When CdMgO6Ti2 (space group R3, No. 146) (uniaxial ε_[1-100] = +2.4%, ε⊥ = 0) is calculated with PBEsol, the computed band gap is 3.07 eV.